compound & symmetry & theory & result \\
\hline
LaCr$_{3}$B$_{4}$O$_{12}$ & R32 & r²SCAN+U, with HSE06's ε∞ & maximum electromechanical coupling coefficient k_t² 1.8 %; maximum piezoelectric voltage constant g$_{33}$ 66.0 mV m/N; maximum energy harvesting figure of merit e$_{31}$,f²/ε 19.0 GPa; maximum thickness-shear mode (TSM) coupling k² 9.0 % \\
AlGd$_{3}$O$_{6}$ & Cmc2$_{1}$ & r²SCAN+rVV10, with HSE06's ε∞ & maximum electromechanical coupling coefficient k_t² 0.2 %; maximum piezoelectric voltage constant g$_{33}$ 18.5 mV m/N; maximum energy harvesting figure of merit e$_{31}$,f²/ε 1.1 GPa; maximum thickness-shear mode (TSM) coupling k² 1.4 % \\
Bi$_{5}$TiLi$_{11}$ & Cm & r²SCAN & maximum electromechanical coupling coefficient k_t² 0.7 %; maximum longitudinal piezoelectric strain coefficient 5.3 pC/N; maximum longitudinal piezoelectric constant e$_{33}$ 0.28 C/m2; maximum effective transverse piezoelectric coefficient e$_{31}$,f 0.22 C/m2; maximum piezoelectric voltage constant g$_{33}$ 32.0 mV m/N; maximum energy harvesting figure of merit e$_{31}$,f²/ε 0.3 GPa \\
ordered Mg$_{0.6}$Hg$_{0.4}$Se & I$\bar{4}$m2 & r²SCAN+rVV10 & maximum electromechanical coupling coefficient k_t² 1.5 %; maximum longitudinal piezoelectric strain coefficient 8.0 pC/N; maximum longitudinal piezoelectric constant e$_{33}$ 0.36 C/m2; maximum effective transverse piezoelectric coefficient e$_{31}$,f 0.34 C/m2; maximum piezoelectric voltage constant g$_{33}$ 75.4 mV m/N; maximum energy harvesting figure of merit e$_{31}$,f²/ε 1.1 GPa \\
V3MoO6 & R3 & r²SCAN+U+rVV10, with HSE06's ε∞ & maximum electromechanical coupling coefficient k_t² 0.6 %; maximum piezoelectric voltage constant g$_{33}$ 12.3 mV m/N; maximum energy harvesting figure of merit e$_{31}$,f²/ε 0.2 GPa; maximum thickness-shear mode (TSM) coupling k² 0.5 % \\
ErNa$_{3}$I$_{6}$ & C2 & r²SCAN+rVV10 & maximum electromechanical coupling coefficient k_t² 0.2 %; maximum longitudinal piezoelectric strain coefficient 2.6 pC/N; maximum longitudinal piezoelectric constant e$_{33}$ 0.05 C/m2; maximum effective transverse piezoelectric coefficient e$_{31}$,f 0.07 C/m2; maximum piezoelectric voltage constant g$_{33}$ 47.8 mV m/N; maximum energy harvesting figure of merit e$_{31}$,f²/ε 0.1 GPa \\
LuP3O9 & Cc & r²SCAN & maximum electromechanical coupling coefficient k_t² 1.0 %; maximum longitudinal piezoelectric strain coefficient 3.0 pC/N; maximum longitudinal piezoelectric constant e$_{33}$ 0.16 C/m2; maximum effective transverse piezoelectric coefficient e$_{31}$,f 0.23 C/m2; maximum piezoelectric voltage constant g$_{33}$ 62.1 mV m/N; maximum energy harvesting figure of merit e$_{31}$,f²/ε 1.1 GPa \\
MnMg$_{4}$S$_{5}$ & I$\bar{4}$ & r²SCAN+rVV10, with HSE06's ε∞ & maximum electromechanical coupling coefficient k_t² 2.1 %; maximum piezoelectric voltage constant g$_{33}$ 97.8 mV m/N; maximum energy harvesting figure of merit e$_{31}$,f²/ε 1.8 GPa; maximum thickness-shear mode (TSM) coupling k² 5.1 % \\
V$_{2}$ZrO$_{6}$ & Cm & r²SCAN+U, with HSE06's ε∞ & maximum electromechanical coupling coefficient k_t² 5.0 %; maximum piezoelectric voltage constant g$_{33}$ 41.8 mV m/N; maximum energy harvesting figure of merit e$_{31}$,f²/ε 10.6 GPa; maximum thickness-shear mode (TSM) coupling k² 12.5 % \\
CdCa$_{3}$Te$_{4}$ & P$\bar{4}$3m & r²SCAN+rVV10 & maximum electromechanical coupling coefficient k_t² 2.3 %; maximum longitudinal piezoelectric strain coefficient 18.7 pC/N; maximum longitudinal piezoelectric constant e$_{33}$ 0.24 C/m2; maximum effective transverse piezoelectric coefficient e$_{31}$,f 0.29 C/m2; maximum piezoelectric voltage constant g$_{33}$ 269.8 mV m/N; maximum energy harvesting figure of merit e$_{31}$,f²/ε 1.3 GPa \\
ordered CuBSe$_{1.5}$S$_{0.5}$ & C2 & r²SCAN & maximum electromechanical coupling coefficient k_t² 0.1 %; maximum longitudinal piezoelectric strain coefficient 1.0 pC/N; maximum longitudinal piezoelectric constant e$_{33}$ 0.16 C/m2; maximum effective transverse piezoelectric coefficient e$_{31}$,f 0.25 C/m2; maximum piezoelectric voltage constant g$_{33}$ 11.6 mV m/N; maximum energy harvesting figure of merit e$_{31}$,f²/ε 0.7 GPa \\
alpha-BiB3O6 & C2 & r²SCAN & maximum electromechanical coupling coefficient k_t² 21.6 %; maximum longitudinal piezoelectric strain coefficient 39.3 pC/N; maximum longitudinal piezoelectric constant e$_{33}$ 1.12 C/m2; maximum effective transverse piezoelectric coefficient e$_{31}$,f 0.93 C/m2; maximum piezoelectric voltage constant g$_{33}$ 561.2 mV m/N; maximum energy harvesting figure of merit e$_{31}$,f²/ε 10.9 GPa \\
BaSb$_{2}$O$_{7}$B$_{2}$ & Pnma & a symmetry test for piezoelectricity & maximum electromechanical coupling coefficient k_t² 0.0 %; maximum longitudinal piezoelectric strain coefficient 0.0 pC/N; magnitude of the longitudinal piezoelectric coefficient d$_{33}$ along c 0.0 pC/N; maximum longitudinal piezoelectric constant e$_{33}$ 0.00 C/m2; maximum effective transverse piezoelectric coefficient e$_{31}$,f 0.00 C/m2; maximum piezoelectric voltage constant g$_{33}$ 0.0 mV m/N \\
chalcopyrite InLiTe$_{2}$ & - & r²SCAN+rVV10 & maximum electromechanical coupling coefficient k_t² 0.1 %; maximum longitudinal piezoelectric strain coefficient 2.4 pC/N; maximum longitudinal piezoelectric constant e$_{33}$ 0.08 C/m2; maximum effective transverse piezoelectric coefficient e$_{31}$,f 0.07 C/m2; maximum piezoelectric voltage constant g$_{33}$ 29.4 mV m/N; maximum energy harvesting figure of merit e$_{31}$,f²/ε 0.1 GPa \\
Bi24O33(PO4)2 & P222 & r²SCAN & maximum electromechanical coupling coefficient k_t² 0.5 %; maximum longitudinal piezoelectric strain coefficient 9.2 pC/N; maximum longitudinal piezoelectric constant e$_{33}$ 0.42 C/m2; maximum effective transverse piezoelectric coefficient e$_{31}$,f 1.04 C/m2; maximum piezoelectric voltage constant g$_{33}$ 22.4 mV m/N; maximum energy harvesting figure of merit e$_{31}$,f²/ε 2.2 GPa \\
hexagonal GaN & - & r²SCAN+rVV10 & maximum electromechanical coupling coefficient k_t² 1.7 %; maximum longitudinal piezoelectric strain coefficient 2.7 pC/N; maximum longitudinal piezoelectric constant e$_{33}$ 0.81 C/m2; maximum effective transverse piezoelectric coefficient e$_{31}$,f 0.65 C/m2; maximum piezoelectric voltage constant g$_{33}$ 28.2 mV m/N; maximum energy harvesting figure of merit e$_{31}$,f²/ε 4.5 GPa \\
Al1 Nd3 O6 & Cmc2$_{1}$ & r²SCAN & maximum electromechanical coupling coefficient k_t² 0.1 %; maximum longitudinal piezoelectric strain coefficient 2.5 pC/N; maximum longitudinal piezoelectric constant e$_{33}$ 0.18 C/m2; maximum effective transverse piezoelectric coefficient e$_{31}$,f 0.40 C/m2; maximum piezoelectric voltage constant g$_{33}$ 19.1 mV m/N; maximum energy harvesting figure of merit e$_{31}$,f²/ε 1.2 GPa \\
Al$_{4}$Gd$_{4}$O$_{11}$ & Pm & r²SCAN+rVV10, with PBEsol's ε∞ & maximum electromechanical coupling coefficient k_t² 0.2 %; maximum piezoelectric voltage constant g$_{33}$ 6.8 mV m/N; maximum energy harvesting figure of merit e$_{31}$,f²/ε 1.4 GPa; maximum thickness-shear mode (TSM) coupling k² 0.6 % \\
Ba4Lu6O13 & Iba2 & r²SCAN & maximum electromechanical coupling coefficient k_t² 0.6 %; maximum longitudinal piezoelectric strain coefficient 2.2 pC/N; maximum longitudinal piezoelectric constant e$_{33}$ 0.40 C/m2; maximum effective transverse piezoelectric coefficient e$_{31}$,f 0.48 C/m2; maximum piezoelectric voltage constant g$_{33}$ 15.8 mV m/N; maximum energy harvesting figure of merit e$_{31}$,f²/ε 1.4 GPa \\
CaPrCrO4 & Cmc21 & r²SCAN+U, with HSE06's ε∞ & maximum electromechanical coupling coefficient k_t² 0.4 %; maximum piezoelectric voltage constant g$_{33}$ 12.2 mV m/N; maximum energy harvesting figure of merit e$_{31}$,f²/ε 0.3 GPa; maximum thickness-shear mode (TSM) coupling k² 0.1 % \\
Co1 Na4 O3 & Cc & r²SCAN+U, with HSE06's ε∞ & maximum electromechanical coupling coefficient k_t² 9.1 %; maximum piezoelectric voltage constant g$_{33}$ 145.8 mV m/N; maximum energy harvesting figure of merit e$_{31}$,f²/ε 4.5 GPa; maximum thickness-shear mode (TSM) coupling k² 5.7 % \\
Ti$_{2}$ErNaO$_{6}$ & Pmn2$_{1}$ & r²SCAN+rVV10 & maximum electromechanical coupling coefficient k_t² 15.4 %; maximum longitudinal piezoelectric strain coefficient 37.5 pC/N; maximum longitudinal piezoelectric constant e$_{33}$ 5.42 C/m2; maximum effective transverse piezoelectric coefficient e$_{31}$,f 5.73 C/m2; maximum piezoelectric voltage constant g$_{33}$ 44.4 mV m/N; maximum energy harvesting figure of merit e$_{31}$,f²/ε 42.4 GPa \\
Sr$_{3}$GeO$_{5}$ & I4cm & r²SCAN & maximum electromechanical coupling coefficient k_t² 11.6 %; maximum longitudinal piezoelectric strain coefficient 17.8 pC/N; maximum longitudinal piezoelectric constant e$_{33}$ 2.09 C/m2; maximum effective transverse piezoelectric coefficient e$_{31}$,f 0.67 C/m2; maximum piezoelectric voltage constant g$_{33}$ 64.0 mV m/N; maximum energy harvesting figure of merit e$_{31}$,f²/ε 2.3 GPa \\
C-type GaP$_{3}$O$_{9}$ & Cc & r²SCAN & maximum electromechanical coupling coefficient k_t² 0.0 %; maximum longitudinal piezoelectric strain coefficient 0.5 pC/N; maximum longitudinal piezoelectric constant e$_{33}$ 0.04 C/m2; maximum effective transverse piezoelectric coefficient e$_{31}$,f 0.05 C/m2; maximum piezoelectric voltage constant g$_{33}$ 8.7 mV m/N; maximum energy harvesting figure of merit e$_{31}$,f²/ε 0.0 GPa \\
AlGd$_{3}$S$_{6}$ & Cmc2$_{1}$ & r²SCAN, with HSE06's ε∞ & maximum electromechanical coupling coefficient k_t² 0.1 %; maximum piezoelectric voltage constant g$_{33}$ 10.4 mV m/N; maximum energy harvesting figure of merit e$_{31}$,f²/ε 0.4 GPa; maximum thickness-shear mode (TSM) coupling k² 0.2 % \\
ordered MgTe$_{0.75}$S$_{0.25}$ & Pmm2 & r²SCAN+rVV10 & maximum electromechanical coupling coefficient k_t² 1.0 %; maximum longitudinal piezoelectric strain coefficient 5.1 pC/N; maximum longitudinal piezoelectric constant e$_{33}$ 0.22 C/m2; maximum effective transverse piezoelectric coefficient e$_{31}$,f 0.20 C/m2; maximum piezoelectric voltage constant g$_{33}$ 77.0 mV m/N; maximum energy harvesting figure of merit e$_{31}$,f²/ε 0.6 GPa \\
CoGeNa$_2$O$_4$ & Pc, monoclinic & r²SCAN+U, with HSE06's ε∞ & maximum electromechanical coupling coefficient k_t² 12.8 %; maximum piezoelectric voltage constant g$_{33}$ 224.0 mV m/N; maximum energy harvesting figure of merit e$_{31}$,f²/ε 18.1 GPa; maximum thickness-shear mode (TSM) coupling k² 23.3 % \\
SnFeLaCaO$_{6}$ & Pc & r²SCAN+U, with HSE06's ε∞ & maximum electromechanical coupling coefficient k_t² 0.1 %; maximum piezoelectric voltage constant g$_{33}$ 8.2 mV m/N; maximum energy harvesting figure of merit e$_{31}$,f²/ε 0.6 GPa; maximum thickness-shear mode (TSM) coupling k² 0.3 % \\
α-MoMnO$_{4}$ & C2/m & a symmetry test for piezoelectricity & maximum electromechanical coupling coefficient k_t² 0.0 %; maximum longitudinal piezoelectric strain coefficient 0.0 pC/N; magnitude of the longitudinal piezoelectric coefficient d$_{33}$ along c 0.0 pC/N; maximum longitudinal piezoelectric constant e$_{33}$ 0.00 C/m2; maximum effective transverse piezoelectric coefficient e$_{31}$,f 0.00 C/m2; maximum piezoelectric voltage constant g$_{33}$ 0.0 mV m/N \\
Ga$_{7}$BN$_{8}$ & Cm & r²SCAN & maximum electromechanical coupling coefficient k_t² 0.9 %; maximum longitudinal piezoelectric strain coefficient 1.9 pC/N; maximum longitudinal piezoelectric constant e$_{33}$ 0.63 C/m2; maximum effective transverse piezoelectric coefficient e$_{31}$,f 0.54 C/m2; maximum piezoelectric voltage constant g$_{33}$ 19.4 mV m/N; maximum energy harvesting figure of merit e$_{31}$,f²/ε 3.2 GPa \\
V$_{3}$LiO$_{6}$ & R3 & r²SCAN+U, with HSE06's ε∞ & maximum electromechanical coupling coefficient k_t² 3.3 %; maximum piezoelectric voltage constant g$_{33}$ 24.5 mV m/N; maximum energy harvesting figure of merit e$_{31}$,f²/ε 8.1 GPa; maximum thickness-shear mode (TSM) coupling k² 5.5 % \\
FeBaF$_{4}$ & Cmc2$_{1}$ & r²SCAN+rVV10, with HSE06's ε∞ & maximum electromechanical coupling coefficient k_t² 0.5 %; maximum piezoelectric voltage constant g$_{33}$ 29.6 mV m/N; maximum energy harvesting figure of merit e$_{31}$,f²/ε 1.8 GPa; maximum thickness-shear mode (TSM) coupling k² 3.8 % \\